DFT-r2SCAN predicts that a Zn atom (bonded to 5 O at 1.92 to 2.36 Å) in amorphous Ga-Zn-O with Ga:Zn = 1:1 (defect-free, melt-quenched sample 4) (remark: such values missed their lab check; a learned potential made the glass) has a ⁶⁷Zn C_Q of 16.5 MHz and an electric-field-gradient (EFG) asymmetry η of 0.68.

DFT-HSE06 gives substitutional P on the Al site in wurtzite aluminum nitride (overall spin moment 0 μB when the defect charge is 0, 1 μB when it is -1) (remark: one charge is never the lowest (negative U); such values missed their lab check) a Franck–Condon energy EFC in final charge state 0, from the ground-state geometry of initial charge state -1 of 1.96 eV, an electron–phonon coupling strength (Huang–Rhys factor) in charge state 0, from the geometry of charge state -1 of 30, an effective vibrational energy ħΩ of the charge 0 state along the 0/-1 configuration coordinate of 62 meV, an effective vibrational energy ħΩ of the charge -1 state along the 0/-1 configuration coordinate of 37 meV and an emission linewidth at 0 K for hole capture by the -1 charge state of 0.57 eV.

DFT-r2SCAN gives zb-AlN:Mg,Sn with Mg on 16.7% and Sn on 16.7% of cation sites (no applied stress, one SQS realization with cell contents Al32Mg8Sn8N48) (remark: not checked against measurements) a relative energy with respect to the wurtzite phase of 17.0 meV per formula unit.

RPBE//rev-vdW-DF2 gives the surface reaction HCOOH* → COOH* + H* over Ru(10-15) in the presence of 1.8 adsorbed acac groups per nm² (1.69 nm² cell, acac: acetylacetonate) (remark: any barrier to entering the layer is left out; the saddle is mainly another motion than the bond's breaking) a TS energy vs. gas-phase reactant of -0.21 eV.

DFT-r2SCAN gives an In atom (bonded to 5 O at 2.09 to 2.22 Å) (the higher in coupling of 2 such) in amorphous In-Ga-O with In:Ga = 3:1 (defect-free, melt-quenched sample 6) (remark: such values missed their lab check, which had only other elements; a learned potential made the glass) a QCC C_Q for In-115 of 198 MHz and an electric-field-gradient (EFG) asymmetry η of 0.72.

DFT-r2SCAN gives a Zn atom (bonded to 4 O; 2.51 Å from the defect) at an O vacancy (charge +2; the missing O was bonded to 1 Ga and 3 Zn; nearest metals Ga at 2.1 Å, Zn at 2.3 Å, Zn at 2.4 Å, Zn at 2.5 Å and Zn at 3.2 Å) in amorphous Ga-Zn-O with Ga:Zn = 1:2 (remark: such values missed their lab check; a learned potential made the glass) a ⁶⁷Zn C_Q of 24.7 MHz and an electric-field-gradient (EFG) asymmetry η of 0.41.

HSE06 + one-dimensional multiphonon theory predicts that substitutional Au on the Si site in zinc blende SiGe (ordered compound, not a random alloy, M_tot(q = +1) = 2 μB, M_tot(q = 0) = 1 μB) (remark: the spin is unsure; a lower electronic state was found; from an extrapolated curve; such values missed their lab check badly, and real capture can be far faster) has a direct multiphonon hole capture cross-section at 300 K, charge state 0 of 4.2e-14 cm², a direct multiphonon hole capture cross-section at 150 K, charge state 0 of 6e-14 cm², a direct multiphonon hole capture cross-section at 450 K, charge state 0 of 3.2e-14 cm², a direct multiphonon hole capture coefficient at 300 K for the defect in charge state 0 of 7.3e-07 cm³/s and an Ea(σp) near 300 K, q = 0 before capture of -0.02 eV.

PBEsol on HSE06 geometries predicts that Pd on Zr's site in monoclinic ZrO2 in P21/c (charge +1, spin 1/2, about C1 symmetry, nucleus: Zr with 7 O at 2.03 to 2.39 Å, 2.39 Å from the atom with the most spin) (remark: hardly checked against measurements for such a metal; a lower, rearranged state exists; the isotropic part is numerically unsure by about 3 MHz; the isotropic part lacks core polarization) has an a_iso(⁹¹Zr) of 5.52 MHz.

r2SCAN ΔSCF on HSE06 geometries gives an O atom (bonded to 2 Hf at 1.92 to 1.93 Å with an angle of 135°; 1.2 Å from the defect's centre; 2.5 Å into the amorphous HfSiO4 from the interface) at an O vacancy (charge 0; 2.8 Å into the amorphous HfSiO4 from the interface) in a stack of HfSiO4 on Si(001) (remark: atoms' shifts narrowly missed their lab check; one small model of the interface; includes a wider rearrangement of the stack; atoms move off their sites) a change in the same atom's O 1s binding energy on introducing the defect of -0.81 eV.

DFT-r2SCAN gives substitutional Re in Nb (niobium) in Im-3m (remark: the same calculation in PBEsol missed its lab check) a triply degenerate eigenvalue of the elastic dipole tensor (> 0 for dilatation of the crystal) of -4.7 eV.

PBEsol on HSE06 geometries predicts that a defect pair of substitutional Cl on the O site and substitutional N on the O site in alpha-alumina in R-3c (charge +1, spin 1/2, about C1 symmetry, nucleus: Al with 5 O at 1.85 to 2.00 Å and 1 N at 1.91 Å, 1.91 Å from the atom with the most spin) has an aluminum-27 nuclear quadrupole coupling eQV_zz/h of -5.62 MHz and a Voronoi atomic spin population ρ of 0.004 electrons.

ωB97M-V/SMD//B3LYP-D4 gives the second transition state in the aqueous cleavage of the Ge-O bond of Ge(OH)F2-OSiH3 (a cluster model of SiGe's oxide) by HF2⁻ (3 further explicit waters, etchant at 1 mol/L, associative path; at this point: Ge-F forms and H transfer) a Ge–O(leaving group) Wiberg bond index of 0.64, a q_IAO(central Ge) of 1.83 e, a leaving O atom charge (IAO) of -0.97 e and a forming-bond Ge–F Wiberg index of 0.11.

r2SCAN ΔSCF on r2SCAN+rVV10 geometries gives a Ti atom (in Cl3Ti; bonded to 3 Cl, and to 3 O of the surface) of the adsorbed product of the step O-H* + TiCl4 → O-TiCl3* + HCl on hydroxylated MgO(111) (13.1 bridging OH/nm²) (adsorption density 1.09 nm⁻²) (remark: not checked against measurements; the product may have lower forms; less sure, as electrons probably drifted into a level that the hole pulls down; less sure for a transition metal in a compound) a Ti 2p3/2 binding energy shift relative to Ti bonded to 4 Cl in gas-phase TiCl4 of -4.54 eV and a Ti 2p3/2 BE shift due to final-state effects, referenced to Ti with 4 bonded Cl neighbors in TiCl4 vapor of -1.16 eV.

DFT-PBEsol gives the band of the N-C stretch of CH2 bonded to C and N (mixed with the C-C stretch of CH3 bonded to C; wag of NH2 bonded to Hf and Si; the lower in wavenumber of 2 such; one mode per cell) at the reacting site after the step N-H* + Hf(NEtMe)4 → N-Hf(NEtMe)3* + HNEtMe on Si(100)-(2×1) surface made up of H–Si–Si–NH2 dimers with all NH2 groups on one side of the row (cell area 1.2 nm²) (remark: not checked against measurements; the product may have lower forms; rough, from few k-points) an integrated IR absorption intensity per cell, summed over both in-plane polarisations of 59 km/mol.

r2SCAN+rVV10 gives ZrCl4 adsorbed on bare GaSb(110) (coverage 0.63 per nm², intact) a surface deformation energy of 0.13 eV, an adsorbate deformation energy of 0.54 eV, an adsorbate-slab interaction energy, excluding deformation energies of -1.71 eV, a nonlocal dispersion component of E_ads of -0.45 eV, an adsorption-induced change in zero-point energy of 0.01 eV and a highest harmonic ν̃ of the adsorbate of 408 cm^-1.

transition-state theory with Eckart tunneling on PBE0-D3(BJ)//ωB97X-D3(BJ) gives TaF5 + BBr3 → TaBrF4 + BBr2F (gas-phase ligand exchange) (remark: not checked against measurements; part of the path wasn't followed, so the barrier may be higher; overstated, as the saddle lies below the reactants) a base-10 logarithm of the limiting high-pressure rate constant k∞ in cm³ molecule⁻¹ s⁻¹ at 100 °C of -14.7, a base-10 logarithm of the limiting high-pressure rate constant k∞ in cm³ molecule⁻¹ s⁻¹ at 200 °C of -14.8, a base-10 logarithm of the limiting high-pressure rate constant k∞ in cm³ molecule⁻¹ s⁻¹ at 300 °C of -14.8 and a base-10 logarithm of the limiting high-pressure rate constant k∞ in cm³ molecule⁻¹ s⁻¹ at 400 °C of -14.7.

DFT-r2SCAN predicts that a defect pair of substitutional Si on the Hf site and substitutional W on the Hf site in m-hafnium oxide (N↑ − N↓ equivalent to 1 μB at q = +1 and 2 μB at q = 0, higher-lying local minimum at q = 0) (remark: the host also self-traps holes; such values missed their lab check) has an emission linewidth at 0 K for hole capture by the 0 charge state of 0.51 eV.

LAK on r2SCAN geometries gives an O atom (of a hydroxyl; neighbours Ga at 1.91 Å (which has 5 O), Ga at 1.98 Å (6 O); H at 0.968 Å; 0.97 Å from the defect) at interstitial H (charge -1; as a hydroxyl; nearest metals Ga at 2.4 Å, Ga at 2.6 Å, Ga at 2.8 Å, Ga at 2.8 Å and Ga at 2.9 Å) in amorphous form of Ga2O3 (remark: such values missed their lab check; a learned potential made the glass; metals trap two of the electrons) a ¹⁷O quadrupolar coupling constant C_Q of -7.37 MHz and an electric-field-gradient (EFG) asymmetry η of 0.51.

r2SCAN+rVV10 gives (Ca, Hf)-codoped w-AlN with Ca on 16.7% and Hf on 16.7% of cation sites (film orientation (0001), -3% biaxial strain, single quasi-random Al32Ca8Hf8N48 supercell, lowest unconstrained path located for switching 48 formula units) a volume per cation site at the transition state of 23.76 Å3, a c/a ratio at the transition state of 1.676 and a theoretical VBM–CBM gap (at the transition state) of 2.41 eV.

DFT-PBEsol gives the band of the Si-O stretch of OH bonded to Hf and Si (one mode per cell) at the reacting site before the step O-HfCl3* + HCOOH → O-HfCl2(O2CH)* + HCl (earlier: HfCl4 binds at O-H and loses Cl as HCl) on (101)-oriented alpha-cristobalite SiO2 with 4.9 Q3 Si-OH surface sites per nm² (cell area 1.6 nm²) an avg. bond length (stretching bonds) of 1.685 Å.

binary-encounter-Bethe (BEB) theory on Hartree-Fock orbitals with an ωB97M-V threshold predicts that gaseous Al(allyl)2 (name: bis(allyl)aluminium) (remark: this method missed its lab check) has a peak value of the total electron ionisation cross-section Q_ion of 18.4 Å².

DFT-r2SCAN gives Ge-substituted AlSb (F-43m, 3.12% Ge occupancy on the Al site, 5.4×10²⁰ cm⁻³) (neutral dopant repeated periodically, cell clamped at the dopant-free r2SCAN+rVV10 lattice, SO coupling ignored) (remark: not checked against measurements) a theoretical dopant-induced band-gap change ΔEg between host-derived band edges of 0.027 eV.

optB86b-vdW on r2SCAN geometries gives Y migration by the vacancy mechanism in Nb2N in P-31m (on Nb's site, paired with a vacancy of Nb) (remark: the same calculation in r2SCAN missed its lab check) an activation energy of diffusion at a fixed vacancy concentration of 3.20 eV.

DFT-r2SCAN gives an O atom (bonded to 2 Ga; to 1 In and 2 Ga without the defect; 1.55 Å from the defect) at interstitial H (charge -1; as a hydroxyl; nearest metals Ga at 2.4 Å, Ga at 2.5 Å, Ga at 2.5 Å, In at 2.9 Å and Ga at 3.2 Å) in amorphous In-Ga-O with In:Ga = 1:2 (remark: not checked against measurements; a learned potential made the glass; metals trap two of the electrons, and in HSE06 such forms are almost never as stable as charge +1; without the cell's charged background, about 0.2 eV higher per unit of positive charge; with the core hole its sign may differ) an O 1s BE shift (initial state only) vs. mean O BE of the defect-free film of -0.52 eV and an initial-state O 1s core-level binding energy shift relative to the same atom in the defect-free structure of -0.68 eV.